formula & symmetry & system & theory & Sb–P interatomic distance (4 closest P neighbours) [Å] & harmonic antimony–phosphorus stretch constant for the 4 closest phosphorus atoms [eV/Å²] \\
\hline
zinc-blende InP & F$\bar{4}$3m, cubic & Sb on the In site, q = +2 & r2SCAN & 2.53 & 5.7 \\